Simulation summary

Crystal & Symmetry & Method & Calculated E$_{gap}$ [eV] \\
\hline
rhombohedral PbZrO3 & R3m & hybrid DFT (HSE06) & 4.21 \\
TaMoVCrC$_2$ & P4mm & HSEsol & 0.00 \\
VTi$_3$C$_4$ & I4/mmm & DFT (r2SCAN) & 0.00 \\
LaCuSb & I4$_1$md & HISS & 0.00 \\